First-principles data

Task: estimate the r2SCAN+rVV10 result for MgAg2SiSe4 (I-4).
Answer: formation energy from the elements -0.60 eV/atom

Q: What does HSE give for Na3PaO4 (I4/mmm)?
A: The formation energy from the elements is -2.61 eV/atom.

Task: estimate the r²SCAN result for Sn2Ni2NbSc (R3m).
Answer: formation energy from the elements -0.58 eV/atom

Q: What does r²SCAN give for SnRhLa (P-62m)?
A: The formation energy from the elements is -0.94 eV/atom.

Task: estimate the HSE result for InMgON (Pca21).
Answer: formation energy from the elements -1.22 eV/atom

Task: estimate the r²SCAN result for ZrVAs (I4/mmm).
Answer: formation energy from the elements -0.98 eV/atom

Task: estimate the rev-vdW-DF2 result for CaZr(BO3)2 (R-3).
Answer: formation energy from the elements -3.09 eV/atom

Q: What does r²SCAN give for V3Ti2C5 (C2/m)?
A: The formation energy from the elements is -0.71 eV/atom.

Task: estimate the r2SCAN+rVV10 result for Zn2Ba2Sb2O (P63/mmc).
Answer: formation energy from the elements -1.35 eV/atom

Q: What does r²SCAN give for AlZn2Ti (P4/mmm)?
A: The formation energy from the elements is -0.36 eV/atom.

Task: estimate the r²SCAN result for GaNdC (C2/m).
Answer: formation energy from the elements -0.56 eV/atom

Q: What does r²SCAN give for Hf3Ni4Sb4 (I-42m)?
A: The formation energy from the elements is -0.67 eV/atom.

Q: What does r2SCANh give for ScCuS2 (P3m1)?
A: The formation energy from the elements is -1.55 eV/atom.

Task: estimate the r2SCAN+rVV10 result for CdMg2Se3 (Cc).
Answer: formation energy from the elements -1.21 eV/atom

Q: What does HSE give for GeSi2O6 (C2/c)?
A: The formation energy from the elements is -2.50 eV/atom.

Task: estimate the PBE0 result for BaO4 (P-1).
Answer: formation energy from the elements -1.11 eV/atom

Task: estimate the r2SCAN+U result for VCuO3 (P-1).
Answer: formation energy from the elements -1.80 eV/atom

Q: What does r²SCAN give for PdFe5 (P4/mmm)?
A: The formation energy from the elements is -0.04 eV/atom.

Task: estimate the r²SCAN result for Al4Fe3Mn2 (P-3m1).
Answer: formation energy from the elements -0.23 eV/atom

Q: What does r²SCAN give for In3Se4 (R-3m)?
A: The formation energy from the elements is -0.65 eV/atom.

Task: estimate the r²SCAN result for Zn3Mg2SeS4 (I-4m2).
Answer: formation energy from the elements -1.19 eV/atom

Q: What does r²SCAN give for GaTi4C2 (Cmcm)?
A: The formation energy from the elements is -0.81 eV/atom.

Q: What does HSE give for Ta3LaO9 (Pnma)?
A: The formation energy from the elements is -3.15 eV/atom.

Q: What does HSEsol give for Ag2CdSnTe4 (I-4)?
A: The formation energy from the elements is -0.28 eV/atom.

Experimentally, TiO (Fm-3m) has a formation enthalpy of -519.7 kJ/mol (cubic, 298 K).
Q: What does r²SCAN give for TiO (Fm-3m)?
A: The formation energy from the elements is -2.51 eV/atom.

Task: estimate the r²SCAN result for TaFeCaSrO6 (P21).
Answer: formation energy from the elements -2.93 eV/atom

Q: What does r²SCAN give for SnBa4Sb (I4mm)?
A: The formation energy from the elements is -0.87 eV/atom.

Task: estimate the r2SCAN+rVV10 result for chalcopyrite BeSiAs2.
Answer: formation energy from the elements -0.29 eV/atom

Q: What does r²SCAN give for CaSc9ZrO15(BO3) (P63/m)?
A: The formation energy from the elements is -3.67 eV/atom.

Task: estimate the r²SCAN result for Sc3GeSe2 (Immm).
Answer: formation energy from the elements -1.60 eV/atom

Q: What does r²SCAN give for Pb2TlBa (P4/mmm)?
A: The formation energy from the elements is -0.41 eV/atom.

Task: estimate the r²SCAN result for SrGe2 (I41/amd) (spin polarization neglected).
Answer: formation energy from the elements -0.53 eV/atom